Simulation summary

RPBE//rev-vdW-DF2 run on the reaction CHCCHCHCHCHO* + O* → CHCCHCCHCHO* + OH* on Ru(0001) (remark: not checked against measurements) finished: ΔE_rxn (species adsorbed separately) = 0.41 eV
optB88-vdW//rev-vdW-DF2 run on the reaction CCCHCHCC* → CCCHCCC* + H* on Mo(321) (remark: not checked against measurements) finished: ΔE_rxn (species adsorbed separately) = 0.10 eV